Calculated properties

When K2HSeI in No. 11 is calculated with AFQMC, the cohesive energy is 2.808 eV/atom.
When TlHS in P-1 is calculated with AFQMC, the cohesive energy is 2.627 eV/atom.
We ran AFQMC on Si3GeN4 in No. 6 and found that its cohesive energy is 5.447 eV/atom.
When Na2GeN2 in No. 139 is calculated with AFQMC, the cohesive energy is 3.125 eV/atom.
When zincblende GaAs is calculated with AFQMC, the cohesive energy is 3.397 eV/atom. Measurements on it find a cohesive energy of 3.25 eV per atom (zincblende).
When Li2AlBS4 in No. 82 is calculated with AFQMC, the cohesive energy is 4.337 eV/atom.
We ran AFQMC on BaAg2S2 in No. 164 and found that its cohesive energy is 3.728 eV/atom.
We ran AFQMC on GaAl2As2Sb in Cm and found that its cohesive energy is 3.584 eV/atom.
When MgPbF6 in No. 225 is calculated with AFQMC, the cohesive energy is 4.008 eV/atom.
We ran AFQMC on MgCN2 in R-3m and found that its cohesive energy is 5.389 eV/atom.
We ran AFQMC on KCl2 in I4/mmm and found that its cohesive energy is 2.700 eV/atom.
We ran AFQMC on PbCaS2 in No. 166 and found that its cohesive energy is 4.324 eV/atom.
When NaH2N in No. 113 is calculated with AFQMC, the cohesive energy is 3.071 eV/atom.
When B2S3 in No. 36 is calculated with AFQMC, the cohesive energy is 4.695 eV/atom. Experimentally, B2S3 (phase not stated) has a cohesive energy of 4.4 eV per atom (heats of formation).
When SrInSnH in No. 156 is calculated with AFQMC, the cohesive energy is 2.958 eV/atom.
When perovskite KZnF3 in No. 221 is calculated with AFQMC, the cohesive energy is 3.804 eV/atom.
We ran AFQMC on CsRbHOF in No. 8 and found that its cohesive energy is 3.463 eV/atom.
We ran AFQMC on fluorite CdF2 in Fm-3m and found that its cohesive energy is 3.432 eV/atom. When it is measured, the cohesive energy is 229.8 kcal/mol.
When BeZnTe2 in No. 160 is calculated with AFQMC, the cohesive energy is 2.954 eV/atom.
We ran AFQMC on LiF in No. 139 and found that its cohesive energy is 4.373 eV/atom. Experiment gives LiF (Fm-3m) a cohesive energy of 849 kJ/mol (298 K, enthalpy of atomization at 25 C).
When BaPbS2 in R-3m is calculated with AFQMC, the cohesive energy is 4.330 eV/atom.
We ran AFQMC on BiGaO2S in No. 99 and found that its cohesive energy is 4.182 eV/atom.
We ran AFQMC on AlGaF6 in R-3 and found that its cohesive energy is 4.829 eV/atom.
We ran AFQMC on CaMg2H6 in No. 123 and found that its cohesive energy is 2.505 eV/atom.
When B4PN3 in No. 44 is calculated with AFQMC, the cohesive energy is 5.988 eV/atom.
We ran AFQMC on CsKClI in No. 160 and found that its cohesive energy is 3.066 eV/atom.
When CaB2C2 in I4/mcm is calculated with AFQMC, the cohesive energy is 6.159 eV/atom.
We ran AFQMC on ZnCN2 in No. 166 and found that its cohesive energy is 4.711 eV/atom.
When SbSeBr in P3m1 is calculated with AFQMC, the cohesive energy is 2.700 eV/atom.
When MgHN in No. 40 is calculated with AFQMC, the cohesive energy is 3.652 eV/atom.
When BaSrBiSbO6 in Cm is calculated with AFQMC, the cohesive energy is 4.781 eV/atom.
We ran AFQMC on CsK2TeH in No. 123 and found that its cohesive energy is 2.248 eV/atom.